Computed values

crystal & space group & case & method & remark & result \\
\hline
Bi$_3$SbSeTe$_5$ & Cm & neutral Bi vacancy defect (Vac$_{Bi}$) (site 2 of 3), 30-atom cell & rSCAN & doubtful: the moment doesn't fit the electron count, so bands are partly filled on this k-mesh & M$_{tot}$ per cell 1.236 μ_B; maximum local spin moment 0.146 μ_B \\
BaAgF5 & P-1 & neutral F vacancy (site 3 of 5), 28-atom cell, from the pure elements & PBEsol & doubtful: a label or description may not fit the structure that was computed & formation enthalpy 1.8 eV \\